First-principles data

With r2SCAN-D4//ωB97X-D3(BJ), we obtain for the gas-phase dissociative electron attachment e⁻ + MeSO3H → SO2(OH) + CH3⁻ (parent molecule: methanesulfonic acid) (remark: not checked against measurements) a thermochemical threshold energy at 0 K of 3.07 eV.

With r2SCAN+rVV10, we obtain for the reaction Si2Cl6 → Si2Cl3* + Cl* + Cl* + Cl* (in which further bonds part too) on bare W(110) surface (surface cell area 1.13 nm²) a Bader charge of the reacting Si atom at the transition state of 2.15 e and a Bader charge of the reacting Cl atom at the transition state of -0.79 e.

With HSE06 on r2SCAN geometries, we obtain for an O atom (bonded to 1 Ga and 2 Zn; 3.09 Å from the defect) at interstitial H (charge -1; as H on metal; nearest metals Zn at 1.7 Å, Zn at 1.9 Å, Ga at 2.4 Å, Ga at 3.2 Å and Zn at 3.3 Å) in amorphous gallium zinc oxide with an atomic Ga:Zn ratio of 1:1 (remark: such values missed their lab check; a learned potential made the glass; usually not the lowest form at this charge) a quadrupole coupling C_Q of ¹⁷O of -3.43 MHz.

Calculations on the gas-phase dissociation Zr(SiCl3)Cl3⁺ (rearranged) → ZrCl3⁺ + SiCl3 with ωB97M-V//ωB97X-D3(BJ) (remark: not checked against measurements) yield a dissociation energy at 0 K of 1.53 eV.

Calculations on a Si dangling bond (backed by two Ge and one Si) with Al in place of the Si near the interface of HfO2/SiO2 on Si0.75Ge0.25(001) strained to Si (0.6 Å into the Si0.75Ge0.25 from interface 4, the lower (001) face of Si0.75Ge0.25 against SiO2) with HSE06 (remark: one site in one model; the defect moves or rebonds away from this site) yield a net spin moment (charge state -2) of 0.00 μB, a length of the Al atom's shortest bond, to Si (charge state -2) of 2.397 Å and an intrinsic atomic orbital (IAO) charge of the Al atom (charge state -2) of -0.12 e.

Calculations on F_i in a-In-Zn-O (In:Zn = 5:1) (q = -1, fluoride, d(F–In) = 2.16 Å, 2.20 Å) with r²SCAN (remark: a learned potential made the glass) yield a highest harmonic wavenumber of the defect's atoms, with the host held of 346 cm-1 and a Bader charge of that F of -0.80 e.

With r2SCAN+rVV10, we obtain for Zn-substituted polar orthorhombic ZrO2 with Zn on 3.12% of cation sites and 1.56% of the O sites vacant to compensate it (no applied stress, one quasirandom Zr31ZnO63 supercell, single-domain homogeneous reversal, Pbcm-mediated, O crossing from one side of the cation planes to the other) (remark: not checked against measurements) a switching barrier of 122.6 meV per formula unit, an energy of the reversed state relative to the start, with the dopants left in place of 0.0 meV per formula unit and a spontaneous polarization (half the charge switched along c) of 66.0 μC/cm².

With a collision-limit estimate on PBE0-D3(BJ), we obtain for the gas-phase reaction Ti(NHEt)(NMe2)3 → Ti(NMe2)3 + NHEt (remark: not checked against measurements) a log10 of an upper bound on the high-pressure rate constant in s⁻¹ (200 °C) of -17.9, a log10 of an upper bound on the high-pressure rate constant in s⁻¹ (300 °C) of -11.4 and a log10 of an upper bound on the high-pressure rate constant in s⁻¹ (400 °C) of -6.8.